Computed values

With DFT-r2SCAN, we obtain for Ag7RhF12 (space group R-3) (remark: has imaginary modes; may be too low, without LO-TO splitting) a phonon cutoff frequency of 520 cm⁻¹.
With r²SCAN+rVV10, we obtain for C6H8MnN8O4 (space group Pnnm) (remark: has imaginary modes) a phonon cutoff frequency of 3470 cm⁻¹ and a highest longitudinal-optic mode frequency at the Brillouin zone centre of 3470 cm⁻¹.
Calculations on ordered AgInTe₁.₅Se₀.₅ (space group C2) with r²SCAN+rVV10 yield a phonon cutoff frequency of 209 cm⁻¹, a highest longitudinal-optic mode frequency at the Brillouin zone centre of 209 cm⁻¹, an average phonon frequency of 107 cm⁻¹, a first-moment Debye temperature of 205 K, a largest gap in the vibrational density of states (VDOS) of 10 cm⁻¹ and a zero-point energy of 19.9 meV/atom.
Calculations on RuAsO₄ (space group I4₁md) with DFT-r2SCAN (remark: may be too low, without LO-TO splitting) yield a phonon cutoff frequency of 810 cm⁻¹.
With DFT-r2SCAN, we obtain for antiperovskite Mn₃SnN (space group Pm3̄m) a phonon cutoff frequency of 508 cm⁻¹, an average phonon frequency of 223 cm⁻¹, a first-moment Debye temperature of 428 K, a largest gap in the vibrational density of states (VDOS) of 86 cm⁻¹, a zero-point energy of 41.5 meV/atom and a constant-volume specific heat (Cv, 298 K) of 0.373 J/(g K).
Calculations on Ba₂CaAl₂As₄ (space group C2/m) with r²SCAN+rVV10 yield a phonon cutoff frequency of 393 cm⁻¹, a highest longitudinal-optic mode frequency at the Brillouin zone centre of 388 cm⁻¹, an average phonon frequency of 162 cm⁻¹, a first-moment Debye temperature of 312 K, a largest gap in the vibrational density of states (VDOS) of 25 cm⁻¹ and a zero-point energy of 30.2 meV/atom.
Calculations on YCu₃O₂(SeO₃)₂Cl (space group Pmmn) with DFT-r2SCAN yield a phonon cutoff frequency of 825 cm⁻¹, a highest longitudinal-optic mode frequency at the Brillouin zone centre of 825 cm⁻¹, an average phonon frequency of 332 cm⁻¹, a first-moment Debye temperature of 637 K, a largest gap in the vibrational density of states (VDOS) of 58 cm⁻¹ and a zero-point energy of 61.8 meV/atom.
With DFT-r2SCAN, we obtain for ordered Sr₀.₅Ca₀.₅WO₄ (space group I4̄m2) a phonon cutoff frequency of 985 cm⁻¹, an average phonon frequency of 353 cm⁻¹, a first-moment Debye temperature of 677 K, a largest gap in the vibrational density of states (VDOS) of 428 cm⁻¹, a zero-point energy of 65.6 meV/atom and a constant-volume specific heat (Cv, 298 K) of 0.368 J/(g K).
Calculations on Cs₂Ag₂ZrTe₄ (space group C222) with r²SCAN+rVV10 yield a phonon cutoff frequency of 237 cm⁻¹, a highest longitudinal-optic mode frequency at the Brillouin zone centre of 237 cm⁻¹, an average phonon frequency of 94 cm⁻¹, a first-moment Debye temperature of 181 K, a largest gap in the vibrational density of states (VDOS) of 66 cm⁻¹ and a zero-point energy of 17.5 meV/atom.
With r²SCAN+rVV10, we obtain for ordered InAs₀.₇₅P₀.₂₅ (space group Pmm2) a phonon cutoff frequency of 325 cm⁻¹, a highest longitudinal-optic mode frequency at the Brillouin zone centre of 322 cm⁻¹, an average phonon frequency of 162 cm⁻¹, a first-moment Debye temperature of 310 K, a largest gap in the vibrational density of states (VDOS) of 66 cm⁻¹ and a zero-point energy of 30.1 meV/atom.
Calculations on Gd₃ZnAlS₇ (space group P6₃) with DFT-r2SCAN yield a phonon cutoff frequency of 479 cm⁻¹, a highest longitudinal-optic mode frequency at the Brillouin zone centre of 478 cm⁻¹, an average phonon frequency of 206 cm⁻¹, a first-moment Debye temperature of 396 K, a largest gap in the vibrational density of states (VDOS) of 66 cm⁻¹ and a zero-point energy of 38.4 meV/atom.
Calculations on Zn₂MnSe₃ (space group Cc) with DFT-r2SCAN yield a phonon cutoff frequency of 248 cm⁻¹, a highest longitudinal-optic mode frequency at the Brillouin zone centre of 248 cm⁻¹, an average phonon frequency of 152 cm⁻¹, a first-moment Debye temperature of 292 K, a largest gap in the vibrational density of states (VDOS) of 0 cm⁻¹ and a zero-point energy of 28.3 meV/atom.